First-principles data

- amorphous form of InGaZnO4, O atom (bonded to 1 In and 2 Ga; 2.76 Å from the defect) at an O vacancy holding two H (charge 0; as two H on metals; the missing O was bonded to 2 In and 1 Ga; nearest metals In at 2.0 Å, Ga at 2.0 Å, In at 2.9 Å, Ga at 3.6 Å and Ga at 3.9 Å): r2SCAN meta-GGA (remark: such values missed their lab check; a learned potential made the glass; includes a lasting rearrangement of the glass) ¹⁷O NMR quadrupolar coupling parameter C_Q 4.87 MHz, ηQ 0.34
- methylated amorphous SiO2 with 2.8 × 10¹⁴ Si-CH3/cm² and 1.4 × 10¹⁴ OH/cm² (SiOCH model), reaction [C2H3O2]* + Ru(dmbd)(CO)3 → [C2H3O2]Ru(dmbd)(CO)2* + CO (Ru(dmbd)(CO)3 = tricarbonyl(2,3-dimethylbutadiene)ruthenium) at a full inhibitor layer of acetic acid (bound by AcOH + OH* → C2H3O2* + H2O; 0.7 per nm²), 1.45 nm² cell: optB88-vdW//r2SCAN+rVV10 (remark: not checked against measurements; one patch of a glass that a learned potential made; the slab may have a lower form) ΔE, separated reactants → adsorbed products 0.89 eV, overall energy change of reaction from isolated reactants to isolated products 0.80 eV
- short-circuited SrRuO3/PbTiO3/SrRuO3 (001) capacitor with a tetragonal P4mm film and RuO2-terminated electrodes, 17 cation planes thick, ending in PbO, cubic perovskite SrRuO3 strained to fit the film, abrupt single-domain model, with Sr in place of all the outermost cations at its top interface, polarized away from the top interface, planes counted from the interface that the polarization points away from: r2SCAN+rVV10 (remark: not checked against measurements) out-of-plane polar displacement of cations relative to anions in cation layer 1 0.21 angstrom, out-of-plane polar displacement of cations relative to anions in cation layer 2 0.21 angstrom, out-of-plane polar displacement of cations relative to anions in cation layer 3 0.23 angstrom, out-of-plane polar displacement of cations relative to anions in cation layer 4 0.20 angstrom, out-of-plane polar displacement of cations relative to anions in cation layer 5 0.23 angstrom, out-of-plane polar displacement of cations relative to anions in cation layer 6 0.20 angstrom
- cleavage of the ZrHF–H bond in gas-phase ZrH2F: PBE0-D3(BJ)//ωB97X-D3(BJ) (remark: not checked against measurements) energy required to break the bond at T = 0 K 3.01 eV
- dissociation of adsorbed CH3O into adsorbed CH3 and adsorbed O on the Si-terminated (021) surface of C49-TiSi2 (indexed with a < c < b): rev-vdW-DF2 C-O bond length in the transition state (breaking bond) 2.01 angstrom, ν‡ (magnitude of the imaginary frequency, fixed slab) 488 cm^-1, Bader charge on the adsorbate in the transition state (net) -1.12 e, ZPE correction to the forward barrier -0.12 eV
- 4H-CSi, Ti at an interstitial site, 4H polytype, charge +3, spin 1/2, about Cs symmetry, nucleus: Ti with 6 C at 1.96 to 2.42 Å and 6 Si at 2.23 to 2.54 Å, part of the defect and with the most spin: HSE06 hybrid DFT (remark: transition-metal guests' couplings missed their lab check; the orbital term is left out, and may be large) anisotropic HFCC b(⁴⁷Ti) in A∥ = A_iso + 2b 10.1 MHz
- OH occupying one S site in an unsupported 1T-phase ZrS2 monolayer: r2SCAN+rVV10 with spin–orbit coupling (remark: depends on the cell's size; such values missed their lab check) (0/-1) CTL above the VBM 1.93 eV, (0/-1) CTL below the CBM -0.44 eV, ε(0/-1) vs. vacuum -4.83 eV
- polar dissociation of an isolated YOCl molecule to YCl⁺ and O⁻ by electron impact: r2SCAN-D4//ωB97X-D3(BJ) (remark: not checked against measurements) thermodynamic energy threshold E_thr at 0 K 11.83 eV
- oxygen vacancy with incorporated sulfur near the interface of amorphous SiO2 on amorphous InGaZnO4, model 2, 6.6 Å into the amorphous InGaZnO4 from interface 1: HISS (remark: one site in one model; a metastable level in HSE06; the glass itself may hold the carrier; the same calculation in HSE06 missed its lab check) +2/+1 CTL referenced to the VBM of amorphous InGaZnO4 3.00 eV
- electrode reaction [Ru(OH)2(H2O)4]⁺ + H⁺ + e⁻ ⇄ [Ru(OH)(H2O)5]⁺ in aqueous media: r2SCAN-D4/SMD//B3LYP-D4 with no outer waters (remark: the same calculation in ωB97M-V/SMD missed its lab check; the method's mean absolute error on like measurements is 0.26 V) standard electrode potential relative to the standard hydrogen electrode (SHE) -0.52 V
- aqueous conversion of [VO2Cl2]⁻ (tetrahedral, singlet) to [VO2Cl2(H2O)2]⁻ (octahedral, singlet), balanced by liquid water: LC-ωPBE-D3(BJ)/SMD//B3LYP-D4 with no outer waters (remark: not checked against measurements) ΔG⦵ at 25 °C 40.5 kJ mol⁻¹
- AlI3 adsorbed on Al/Rh-terminated RhAl(110): r2SCAN+rVV10//rev-vdW-DF2 (remark: the same calculation in rev-vdW-DF2 missed its lab check; some starts fell apart, so it may be short-lived) adsorption energy E_ads (negative = bound) -3.33 eV, formation energy referenced to solid Al and gas-phase HI and H2 -6.17 eV
- β-N4Si3, C atom occupying a N lattice site, charge 0, spin 1/2, on the N site with 3 Si at a mean 1.73 Å, about C3h symmetry, nucleus: Si with 4 N at 1.73 to 1.74 Å, 3.38 Å from the atom with the most spin, mean of 6 alike: HSE06 hybrid DFT (remark: the isotropic part lacks core polarization) ²⁹Si principal hyperfine coupling constant (smallest in magnitude) 0.46 MHz, intermediate-magnitude principal value of the ²⁹Si hyperfine tensor 1.99 MHz, ²⁹Si A-tensor eigenvalue of greatest magnitude 2.09 MHz
- silicon (amorphous, hydrogenated, 10 at.% H, cell formula H12Si108), one H2O molecule, at one cell's bottleneck, in a ring of 10 Si atoms, centred 1.96 Å from the nearest atom of the undisturbed glass, closest contact O to Si 1.94 Å: r2SCAN on r2SCAN+rVV10 geometries (remark: not checked against measurements; a learned potential made the glass; bonds of the glass change; for the intact gas, which may also react with the glass; the gas is partly an ion, which semilocal DFT favours; a lower path may be missing) overall permeation barrier along the optimal minimum-energy path (MEP) through the glass, referenced to the isolated gas species 2.83 eV, diffusion barrier (highest point on the lowest-barrier path through the glass, relative to the lowest-energy site) 3.13 eV
- fluorinated α-Al2O3 (0001) surface with an F coverage of 15.3 nm⁻², ligand transfer F* + AlCl3 → Cl* + AlFCl2, which hands Cl to a top Al atom (originally bonded to 3 O and 3 F), 1.37 nm² cell: rev-vdW-DF2//r2SCAN+rVV10 (remark: not checked against measurements) pre-reaction adsorption energy, negative for a bound state -0.31 eV, reaction energy from the separated reactants to the separated products, in the surface's lowest form found 0.86 eV
- HCl adsorbed on Si-terminated tetragonal MoSi2(112) precovered with 7.3 Si per nm², 1.24 nm² cell: rev-vdW-DF2 (remark: the search may have missed a lower arrangement of the layer) Cl–H bond length in the adsorbate 1.37 angstrom
- AlNi (space group Pm-3m, cubic), Ga substituting for Ni at the (110) antiphase boundary, with a shift of 1/2[1-11], after sliding sideways from the ideal structure: r2SCAN meta-GGA (remark: not checked against measurements) E_seg at the site nearest the fault plane, negative for binding -0.559 eV
- [Ir(NH3)4(H2O)2]³⁺(aq), octahedral, singlet: ωB97M-V/SMD//B3LYP-D4 with 12 explicit outer waters Σq_IAO(outer H2O) 0.53 e
- D023 Al3Zr (space group I4/mmm, tetragonal), r2SCAN structure: r2SCAN with spin–orbit coupling + Boltzmann transport with a constant mean free path (remark: the same calculation in r2SCAN missed its lab check) apparent carrier concentration from the magnitude of the mean Hall coefficient at 295 K 6.26 ×10²² cm⁻³, Hall-effect mobility at 295 K per nm of carrier mean free path 0.518 cm²/(V s)
- wurtzite Al0.67Sc0.33N with Ca on 12.5% of the cation sites and compensating vacancies on 4.17% of the N sites, stress-free, one quasi-random Al26Sc16Ca6N46 cell: HSE06 hybrid DFT (remark: this method missed its lab check) calculated VBM–CBM gap (counting any defect levels) 2.8 eV
- an isolated pair of neutral Sc and Os atoms, lowest electronic state found, head-on collision, by centre-of-mass energy: scalar-relativistic CCSD(T) (remark: not checked against measurements) apsis of the collision at 300 eV 0.842 angstrom, apsis of the collision at 1000 eV 0.624 angstrom
- Ge (Fd-3m) with Bi on 1.85% of the Ge sites (8.1×10²⁰ cm⁻³), periodic array of neutral dopants, at the undoped r2SCAN lattice, no spin-orbit coupling, conduction band edge taken at L: LAK on r2SCAN geometries (remark: the same calculation in HSE06 missed its lab check; the sampled k-points may miss some valleys) increase in the optical gap ΔEg,opt (undoped host, equal electron density in jellium) 0.386 eV, optical mass of the pristine host at the same free-electron density with compensating jellium 0.188 m_0, unscreened plasma frequency of the undoped host with the same number of electrons in a jellium background 2.44 eV
- reaction PF* → F* + P* on Mo/N-terminated β-Mo2N(001): rev-vdW-DF2 (remark: not checked against measurements) ΔrE for separately adsorbed species -1.17 eV
- unsupported ultrathin film of rutile-phase TiO2 (P42/mnm) consisting of 6 cation planes parallel to (101), 2×1 cell, with 2 × (O replaced by NH) on each face per 50 Å² cell: r2SCAN+rVV10 (remark: not checked against measurements; sensitive to the arrangement of H; the k-mesh can miss a band edge) average ionization potential of the two surfaces 6.47 eV, mean electron affinity of the two faces 4.19 eV, calculated VBM–CBM gap (counting any surface states) 2.3 eV